Formula	Symmetry	Case	Theory	Remark	Result
SrHgO2	R-3m	Na_Sr defect	r2SCAN, against HSE06's band edges	-	dopant acceptor ionisation energy from the valence-band edge 0.92 eV; energy separation between the deepest defect level and the nearest band edge 0.92 eV
Sr2BiAlO6	P21/c	-	r2SCAN+rVV10	-	B_0 157 GPa
MgRuB2	Pnma	-	r2SCAN	-	magnetization M 0.00 μB/atom
NiTe3	C2/m	-	r2SCAN+rVV10	-	rigidity modulus 23 GPa; E-modulus 61 GPa
TiGe2O6	Pbcn	V_O (q = 0) defect	r2SCAN	-	total magnetic moment change ΔM upon vacancy formation 0.00 μB
Tl2TaF7	P21/c	-	r2SCAN	-	rigidity modulus 7 GPa; E-modulus 20 GPa
Bi2MgS4	C2/m	Sn_Bi defect	the study of a defect (r2SCAN+rVV10, along one configuration coordinate)	-	defect emission linewidth (FWHM) at room temperature 0.41 eV; Huang-Rhys factor of the defect 19.4
Tb3NiAlO7	P63	-	r2SCAN+U	-	volumetric mass density 7.72 g cm⁻³; energy above the convex hull of competing phases 61 meV per atom
LiSbN2	I41/amd	-	r2SCAN+rVV10	-	enthalpy of formation -0.10 eV atom⁻¹
KGaTe2(211) slab	I4/mcm	-	r2SCAN+rVV10	-	surface energy per unit area 0.35 J m⁻²
YGaS3	Ama2	-	r2SCAN+rVV10	-	calculated minimum vertical gap between the valence and conduction bands 2.21 eV
V48Ga15BC16(001) slab	Fmm2	-	r2SCAN	-	surface energy per unit area 2.56 J m⁻²
Zr7C3Se6(001) slab	C2/m	sites: 2	the study of adsorption in the RPA (on RPBE's orbitals and structures)	-	ΔE_RPA(top − best non-top site) for CO -0.45 eV
Li3Pr2(BO3)3	P21/c	H_i defect	r2SCAN	4f moments left out	single-atom hydrogen binding energy in the host -2.66 eV; relaxation volume of one H interstitial 3.5 Å^3; change in the cell's net magnetic moment due to a single hydrogen interstitial 1 μB
Pt2Ti13N12	P-3m1	-	r2SCAN	-	V/N 10.2 A^3/atom
BeAu2O4(001) slab	P4/nmm	-	HSE06, as a correction to r2SCAN+rVV10	-	ionisation energy calculated with HSE06 9.29 eV; HSE06 electron affinity 6.24 eV